Simulation summary

Crystal & Symmetry & Case & Functional & Remark & Result \\
\hline
trigonal Si3CGe2 & P3m1 & - & HSE03 & doubtful: the step to a band edge, which was taken from another method's bands, may not hold here & theoretical gap between the highest occupied and lowest unoccupied levels 0.000 eV \\
MgNi2P & Pnma & (100) surface, 6.4 Å film & DFT-r2SCAN & - & mean density of states in a window of roughly ±0.2 eV centred on EF 0.346 states/eV per atom \\